First-principles data

## wurtzite aluminium nitride (#186), complex of yttrium substituting for aluminum and carbon substituting for nitrogen, charge 0, spin 1/2, about C3v symmetry, nucleus: Al with 3 N at 1.88 to 1.89 Å and 1 C at 1.94 Å, 1.94 Å from the atom with the most spin, mean of 3 alike
DFT-HSE06 results
quadrupole coupling eQVzz/h of ²⁷Al: -2.92 MHz
field-gradient asymmetry η: 0.59
net spin on the atom (in its Voronoi cell): 0.006 electrons
net s spin on the atom (in its PAW sphere): -0.003 electrons
net p spin on the atom (in its PAW sphere): -0.004 electrons
net d spin on the atom (in its PAW sphere): 0.006 electrons